Simulation summary

r2SCAN+rVV10 run on HfTe3(001) (P2_1/m) deposited on GaGeTe(0001) (R-3m) (remark: this method failed a lab check: work of separation) finished: ideal work of separation (W_sep) = 0.253 J m⁻²
r2SCAN+rVV10 run on Al(111) (Fm-3m) deposited on Cs2PbCl6(111) (Fm-3m) (remark: this method failed a lab check: work of separation) finished: ideal work of separation (W_sep) = 1.36 J m⁻²
r2SCAN+rVV10 run on F-43m BAs(110) on P213 RuSi(110) finished: ideal work of separation (W_sep) = 2.47 J m⁻², minimum distance across the interface d_min = 1.99 angstrom, interface dipole barrier = -0.556 eV
r2SCAN+rVV10 run on Pd2Si(11-21) (P-62m) deposited on V2AlC(0001) (P6_3/mmc) finished: ideal work of separation (W_sep) = 4.45 J m⁻², minimum distance across the interface d_min = 2.45 angstrom, work function difference (film minus the substrate) = 0.127 eV
r2SCAN+rVV10 run on Pd3B(110) (Pnma) deposited on Ru(10-11) (P6_3/mmc), fit 3 finished: ideal work of separation (W_sep) = 4.38 J m⁻², minimum distance across the interface d_min = 2.16 angstrom, work function difference (film minus the substrate) = -0.137 eV
r2SCAN+rVV10 run on ZrSiS(001) (P4/nmm) deposited on LaCu2(0001) (P6/mmm) finished: ideal work of separation (W_sep) = 1.65 J m⁻², minimum distance across the interface d_min = 2.98 angstrom, work function difference (film minus the substrate) = 2.10 eV
r2SCAN+rVV10 run on Fd-3m TiW(110) [bcc (110)] on Fm-3m Cu(110), fit 2 finished: ideal work of separation (W_sep) = 4.15 J m⁻², minimum distance across the interface d_min = 2.58 angstrom, work function difference (film minus the substrate) = 0.157 eV
r2SCAN+rVV10 run on Cu2GeS3(010) (Cc) deposited on BaSnO3(110) (Pm-3m) finished: ideal work of separation (W_sep) = 1.07 J m⁻², minimum distance across the interface d_min = 1.66 angstrom, interface dipole barrier = 0.550 eV
r2SCAN+rVV10 run on LiZn(110) (Fd-3m) deposited on TiO2(110) (P4_2/mnm), fit 2 (remark: this method failed a lab check: work of separation) finished: ideal work of separation (W_sep) = 1.37 J m⁻²
r2SCAN+rVV10 run on Xe(100) (Fm-3m) deposited on CuScO2(10-10) (P6_3/mmc) finished: ideal work of separation (W_sep) = 0.171 J m⁻², minimum distance across the interface d_min = 3.45 angstrom, interface dipole barrier = -0.141 eV
r2SCAN+rVV10 run on LiC(101) (Immm) deposited on CuGaS2(110) (I-42d), fit 3 finished: ideal work of separation (W_sep) = 0.706 J m⁻², minimum distance across the interface d_min = 1.99 angstrom, interface dipole barrier = -1.97 eV
r2SCAN+rVV10 run on Fm-3m HfN(100) on P4/mmm TiAlN2(001) [rock salt (100)] finished: ideal work of separation (W_sep) = 1.61 J m⁻², minimum distance across the interface d_min = 2.18 angstrom, work function difference (film minus the substrate) = 0.570 eV
r2SCAN+rVV10 run on ZnS(100) (F-43m) deposited on Bi2GeO5(110) (Cmc2_1), fit 3 finished: ideal work of separation (W_sep) = 0.952 J m⁻², minimum distance across the interface d_min = 1.89 angstrom, interface dipole barrier = 1.48 eV
r2SCAN+rVV10 run on LiAlGe(110) (F-43m) deposited on AlSb(110) (F-43m) finished: ideal work of separation (W_sep) = 1.65 J m⁻², minimum distance across the interface d_min = 2.53 angstrom, interface dipole barrier = -0.453 eV
r2SCAN+rVV10 run on SrO2(001) (I4/mmm) deposited on SrSnO3(010) (Pnma) finished: ideal work of separation (W_sep) = 0.857 J m⁻², minimum distance across the interface d_min = 2.21 angstrom, interface dipole barrier = -0.486 eV
r2SCAN+rVV10 run on Si(110) (Fd-3m) deposited on Cu2O(110) (Pn-3m), fit 2 finished: ideal work of separation (W_sep) = 2.12 J m⁻², minimum distance across the interface d_min = 1.68 angstrom, interface dipole barrier = -0.429 eV